Simulation summary

r2SCAN predicts that ScNiAl [Pnma] has an enthalpy of formation of -0.6 eV atom⁻¹.

r2SCAN gives CuMgGe2O6 [C2/c] an enthalpy of formation of -1.8 eV atom⁻¹.

r2SCAN gives LaAuOTe [P4/nmm] an enthalpy of formation of -2.0 eV atom⁻¹.

r2SCAN gives CdMnCr4S8 [F-43m] an enthalpy of formation of -1.1 eV atom⁻¹.

r2SCAN gives LaScNi2Si4 [Amm2] an enthalpy of formation of -0.8 eV atom⁻¹.

r2SCAN+rVV10 gives CdZnSe2 [Pnma] an enthalpy of formation of -0.7 eV atom⁻¹.

r2SCAN+rVV10 gives NaCa2Cl5 [Cmcm] an enthalpy of formation of -2.6 eV atom⁻¹.

r2SCAN predicts that In12Ga4Rh2O15 [Pmn21] has an enthalpy of formation of -1.6 eV atom⁻¹.

r2SCAN+U+rVV10 gives ZnMoF6 [C2/m] an enthalpy of formation of -2.6 eV atom⁻¹.

r2SCAN gives CaAgRhF6 [P42nm] an enthalpy of formation of -2.5 eV atom⁻¹.

r2SCAN predicts that CsTa(AsO4)2 [C2/m] has an enthalpy of formation of -2.0 eV atom⁻¹.

r2SCAN+rVV10 gives C10H10BrO5P [P-1] an enthalpy of formation of -0.5 eV atom⁻¹.

r2SCAN predicts that CaLaGa3O7 [P21] has an enthalpy of formation of -2.7 eV atom⁻¹.

r2SCAN gives Ba6AgZn2 [Immm] an enthalpy of formation of -0.1 eV atom⁻¹.

r2SCAN+U predicts that CrPO2 [P2/c] has an enthalpy of formation of -1.5 eV atom⁻¹.

r2SCAN gives Y3Ni2Sn3 [Cmcm] an enthalpy of formation of -0.7 eV atom⁻¹.